r2SCAN meta-GGA run on Mo_W substitutional defect at the (112) symmetric [1-10]-tilt grain boundary in C11b WSi2, substituted for W where the boundary is most open, one solute atom per 0.82 nm² of grain boundary (remark: not checked against measurements) finished: segregation energy from a substitutional site in bulk WSi2 (negative if bound) = 0.03 eV